With optB88-vdW, we obtain for rhombohedral AuRhS2 in R-3m, rhombohedral a calculated direct gap Eg,dir of 1.054 eV.